First-principles data

Al$_2$GaInNi$_4$ (space group Pmmm, #47)
functional: PET-OMat-S (machine-learned potential)
bulk modulus B$_0$: 141 GPa

Zn$_3$Cd$_2$MgO$_6$ (space group Cm, #8), uniaxial ε_[001] = +3%, ε$_⊥$ = 0
functional: MACE-MPA-0 (machine-learned potential)
strain energy: 5.624 meV/atom
applied uniaxial stress (σ > 0 for tension): 4.308 GPa

MoReTe4 (space group P-6m2), at 2 GPa
functional: rev-vdW-DF2
ΔV/V$_0$: -4.806 %

ZrTaSi2 (space group P21/m)
functional: PBE
remark: doubtful: it includes the strain energy of another functional's geometry
enthalpy of formation: -0.66 eV per atom

B$_2$NAs (space group P-6m2, #187)
functional: MS2
remark: doubtful: it includes the strain energy of another functional's geometry
enthalpy of formation: 0.71 eV per atom

NiPdSi$_2$ (space group Pmm2, #25)
functional: PBEsol
c-axis lattice parameter: 14.61 Å
calculated density: 7.235 g cm⁻³
nearest-neighbor distance averaged over all atoms: 2.343 Å

Hf$_3$BaO$_6$ (space group P4/mmm, #123)
functional: PBEsol
DOS within ~0.2 eV of E$_F$: 0.497 states/eV per atom

TaCu (space group Cmcm, #63)
functional: PBEsol
average volume per atom: 14.6 Å³/atom